First-principles data

We ran LAK on r2SCAN geometries on a Ga atom (bonded to 4 O; 3.63 Å from the defect) at an O vacancy holding one H (charge +1; as H on metal; the missing O was bonded to 2 Ga and 2 Zn; nearest metals Ga at 1.7 Å, Zn at 2.5 Å, Zn at 2.7 Å, Zn at 3.4 Å and Ga at 3.6 Å) in amorphous gallium-zinc oxide (1:2 Ga:Zn) (remark: such values missed their lab check; a learned potential made the glass; includes a lasting rearrangement of the glass) and found that its NQCC C_Q for Ga-71 is 19.1 MHz.

When interstitial N in α-quartz SiO2 in P3221 (charge -2, spin 1/2, about C1 symmetry, nucleus: N with 2 Si at 1.73 to 1.76 Å, part of the defect and with the most spin) is calculated with DFT-HSE06 (remark: this charge is never the stable one), the isotropic ¹⁴N hfcc is 18.1 MHz, the ¹⁴N dipolar HFCC A_dip (A∥ = A_iso + 2A_dip) is 34.7 MHz, the ¹⁴N nuclear quadrupole coupling constant is 4.39 MHz, the electric field gradient asymmetry parameter is 0.35, the atomic spin population (Voronoi partitioning) is 0.717 electrons and the atomic s spin population ρs (PAW sphere) is 0.016 electrons.

When Cu substituted at the Pd position in non-crystalline Pd80Si20 (mean value over the sites sampled) is calculated with DFT-r2SCAN (remark: not checked against measurements; a learned potential made the glass; sites were chosen for an easy hop of the host's atom), the migration energy for exchange with a neighbouring Pd vacancy is 0.30 eV.

When Ti-vacancy-assisted migration of Ti-site Au in alpha-Ti in P6_3/mmc, #194 (path: the lowest for long-range travel within one plane) is calculated with DFT-PBEsol (remark: a rival form or path lies close; this method missed its lab check), the migration energy Em at ΔV/V0 = -1.5% (hydrostatic) is 0.852 eV, the migration energy Em at ΔV/V0 = +1.5% (hydrostatic) is 0.831 eV, the Em at -2% biaxial (001) in-plane strain is 0.912 eV, the Em at +2% biaxial (001) in-plane strain is 0.708 eV, the Em under [100] uniaxial stress at -1% strain (most favourable orientation) is 0.793 eV and the Em under [100] uniaxial stress at +1% strain (most favourable orientation) is 0.814 eV.

We ran RPBE on rescaled PBEsol geometries on a freestanding (110) thin film (t = 0.8 nm) of CoAl in Pm-3m, #221 (4 atomic planes, ordered array of 8.9 Cl adatoms per nm² on the upper surface) (remark: not checked against measurements; the adsorbed atoms are so close that they probably repel and overlap) and found that its [E(slab + n Cl) − E(slab) − (n/2) E(Cl2)]/n without ZPE is -1.39 eV.

When the loss of one H atom from adsorbed Ti(NH2)F3 to the N/Ti-terminated TiN(100) surface, leaving Ti(NH)F3* and H* is calculated with rev-vdW-DF2, the N–H distance in the transition state, breaking bond is 1.42 Å, the imaginary frequency of the transition state (magnitude, rigid slab) is 1431 cm-1, the transition-state net Bader charge of the adsorbate is -0.78 e and the zero-point energy contribution to the forward activation barrier is -0.16 eV.

We ran r2SCAN+rVV10 on a surface Mo atom (bonded to 10 Mo, and to 2 C and N of the adsorbate; 0.1 Å below the adsorbate-free surface's top heavy atom) beside intact adsorbed benzotriazole on adsorbate-free Mo (110) facet (θ = 0.89 nm⁻²) and found that its length of the shortest molybdenum–molybdenum bond is 2.61 Å, its longest Mo-Mo bond distance is 3.23 Å, its minimum substrate–adsorbate bond length d(Mo–C) is 2.19 Å, its length of the longest molybdenum–carbon bond to the adsorbed species is 2.47 Å and its Mo(surface)-N(adsorbate) bond distance is 2.30 Å.

We ran harmonic transition-state theory on optB88-vdW//rev-vdW-DF2 on the reaction cyclo[C(CC)CHCHC(CO)CHCH]* → cyclo[C(CC)CHCHCCHCH]* + CO* on Ru(10-11) (remark: the same calculation in rev-vdW-DF2 missed its lab check on barriers) and found that its lg(k_fwd/s⁻¹) at 200 °C is 5.8, its lg(k_fwd/s⁻¹) at 300 °C is 7.4, its lg(k_fwd/s⁻¹) at 400 °C is 8.5 and its base-10 logarithm of the per-site reverse rate constant in s⁻¹ at 300 °C and unit coverages is 5.5.

We ran DFT-r2SCAN on wurtzite ZnO with In on 4.17% of the cation sites and compensating vacancies on 2.08% of the cation sites (stress-free, one quasi-random Zn45In2O48 cell) (remark: not checked against measurements) and found that its unit-cell dimension a is 3.256 Å and its c-axis lattice parameter is 5.196 Å.

We ran DFT-HSE06 on Lu on Hf's site in HfO2 in Pca21 (in its lowest form at each charge) (remark: not checked against measurements) and found that its min eig(Pij), elastic dipole tensor, q = -1, EF − E_VBM = 0 (positive for expansion) is 4.8 eV, its intermediate principal value of the force dipole tensor (elastic dipole, positive for dilation of the crystal) in the -1 charge state, EF at the valence band top is 7.8 eV and its maximum principal elastic dipole, charge -1, EF − E_VBM = 0 (positive for expansion) is 10.4 eV.

When SiHBr adsorbed on the Si-terminated (10-11) surface of hexagonal MoSi2 is calculated with rev-vdW-DF2 (remark: this method missed its lab check), the energy of formation from SiH4(g), HBr(g) and H2(g) is -1.75 eV.

When an O atom (bonded to 3 In and 1 Zn; 2.98 Å from the defect) at an O vacancy holding one H (charge +1; as H on metal; the missing O was bonded to 3 In; nearest metals In at 2.1 Å, In at 2.2 Å, In at 2.4 Å, In at 3.1 Å and In at 3.2 Å) in non-crystalline In–Ga–Zn oxide with [In]:[Ga]:[Zn] = 4:2:3 is calculated with HSE06 on r2SCAN geometries (remark: such values missed their lab check; a learned potential made the glass; the sign means little, as η is near 1), the ¹⁷O NMR quadrupolar coupling parameter C_Q is -2.59 MHz.

When wurtzite GaN alloyed with Y at 8.33% of the cation sites ((0001) film, 0% biaxial strain, Ga44Y4N48 SQS cell, homogeneous polarization switching via the h-BN-like structure) is calculated with HSE06 on r2SCAN+rVV10 geometries, the theoretical bandgap (at the transition state) is 3.08 eV.

We ran harmonic transition-state theory on optB88-vdW//rev-vdW-DF2 on N(CH3)2 ligand dissociation on Al/Rh-terminated RhAl(110) (Al(N(CH3)2)F* → AlF* + N(CH3)2*) (remark: the same calculation in rev-vdW-DF2 missed its lab check on barriers) and found that its lg(k_fwd/s⁻¹) at 200 °C is 5.2, its lg(k_fwd/s⁻¹) at 300 °C is 6.5, its lg(k_fwd/s⁻¹) at 400 °C is 7.4 and its base-10 logarithm of the per-site reverse rate constant in s⁻¹ at 300 °C and unit coverages is 10.8.

When SiHCl3* → SiHCl2* + Cl* on Rh(111) is calculated with harmonic transition-state theory on r2SCAN+rVV10//rev-vdW-DF2 (remark: the same calculation in rev-vdW-DF2 missed its lab check on barriers; it probably has a faster way to split; the slab's lower magnetic state isn't used), the lg(k_fwd/s⁻¹) at 200 °C is 9.6, the lg(k_fwd/s⁻¹) at 300 °C is 10.1, the lg(k_fwd/s⁻¹) at 400 °C is 10.4, the base-10 logarithm of the per-site reverse rate constant in s⁻¹ at 300 °C and unit coverages is -6.3 and the log10 of the reactive sticking probability at 300 °C is -0.1.

We ran r2SCAN+rVV10 on the reaction As (second layer) + Si (top layer) → As (top layer) + Si (second layer) (direct exchange between the top two layers; the two bonded atoms swap places directly, with no adatom or vacancy to help) on clean silicon (001) 2×1 surface under an equibiaxial in-plane strain of −3.0% (A = 2.22 nm² per surface cell) (remark: not checked against measurements; a bare dimer is flat rather than buckled in some state) and found that its barrier height is 0.99 eV, its activation energy of the reverse reaction is 2.03 eV and its overall reaction barrier, maximum energy rise from any state to a subsequent state is 0.99 eV.